First-principles data

r²SCAN+rVV10 predicts that the band of the Si-O stretch of O bonded to Hf and Si (mixed with the Hf-O stretch of O bonded to Hf and Si; motion of the slab's own bonds; one mode per cell) at the reacting site after the step O-HfCl3* + H2S → O-HfCl2(SH)* + HCl (earlier: HfCl4 binds at O-H and loses Cl as HCl) on α-cristobalite SiO2(101) surface with 4.9 single silanol groups per nm² (cell covering 1.6 square nanometres) (remark: not checked against measurements; the product may have lower forms) has an infrared band strength per cell for out-of-plane polarisation of 300 km/mol.
GGA-PBEsol predicts that the band of the bend of SiH bonded to three Si (6 modes per cell) at the reacting site before the step Cl* + H* → HCl(g) (at two bonded surface atoms (Si-Cl and Si-H)) on (110)-oriented silicon with hydrogen surface termination outside the reaction site (cell covering 1.3 square nanometres) (remark: not checked against measurements; rough, from few k-points) has a sum of the two in-plane components of the infrared intensity per cell of 1400 km/mol.